Computed values

Crystal; Case; Functional; Hirshfeld charge q_Pt in reactant 1 [e]; Nitrogen-nitrogen internuclear separation in the reacting bond of the second reactant [angstrom]; Mayer bond order (MBO) of the second reactant's reacting N–N bond; q(N) (Hirshfeld, reacting atom of reactant 2) [e]
gas-phase oxidative addition Pt(acac)2 + N2H4 → Pt(acac)2(NH2)2; acac: acetylacetonate; ωB97X-D3(BJ); 0.34; 1.42; 1.08; -0.23